Calculated properties

When Nb$_3$NiO$_8$ (niobium nickel oxide) (space group No. 8) is calculated with HSE06 hybrid DFT, the formation energy is -2.49 eV/atom.